Ni<sub>3</sub>Rh<sub>3</sub>IrW (P-4m2, #115)
functional: MACE-MPA-0 (machine-learned potential)
volume: 13.3 Å³ per atom

Cr<sub>2</sub>CoSe<sub>4</sub> (110) (C2/m, #12), 6.8 Å thick
functional: r²SCAN+rVV10
density of states within about 0.2 eV of the Fermi level: 0.273 states/eV per atom
spin polarisation near the Fermi level: 88.73 %
largest spin moment on one atom: 3.147 μB

Pd<sub>3</sub>Nb (P6<sub>3</sub>/mmc, #194)
functional: DFT-HSE06
energy of formation: -0.52 eV per atom

Al<sub>2</sub>Au<sub>3</sub> (100) (Pnma, #62), 17.9 Å thick
functional: DFT-HSE06
remark: doubtful: it includes the strain energy of another functional's geometry
surface energy: 1.31 J/m²

MoCuO<sub>4</sub>-III (010), 4.8 Å thick
functional: optB88-vdW
remark: not the ground state
net moment: 0.01 μB per atom

AlPt<sub>6</sub>Ta (P4/mmm, #123), Si incorporated on the Al sublattice, 1 out of 4
functional: DFT-PBEsol
density of states within about 0.4 eV of the Fermi level: 0.373 states/eV per atom

Ir<sub>3</sub>Cr (311) (Pm-3m, #221), 6.8 Å thick
functional: r²SCAN+rVV10
work function: 4.87 eV

In<sub>2</sub>Zn<sub>2</sub>YLa (11-20) (P-3m1, #164), 9.3 Å thick
functional: DFT-HSE06
density of states within about 0.2 eV of the Fermi level: 0.538 states/eV per atom

Al<sub>2</sub>AuBaGe (I4mm, #107)
functional: r²SCAN+SOC
density of states within about 0.4 eV of the Fermi level: 0.294 states/eV per atom

TiZrHfTe<sub>6</sub> (P3m1, #156), neutral Zr interstitial, 36-atom supercell, referenced to the pure elements
functional: HSE06+D3(BJ)
remark: doubtful: it includes the strain energy of another functional's geometry
defect formation energy: -1.39 eV

ZnIr<sub>3</sub> (P-6m2, #187)
functional: MACE-MPA-0 (machine-learned potential)
remark: without LO-TO splitting
top optical phonon: 177 cm⁻¹

Bi<sub>2</sub>Ga<sub>2</sub>Ni<sub>4</sub>TiHf<sub>3</sub> (C2, #5)
functional: DFT-PBEsol
volume: 17.6 Å³ per atom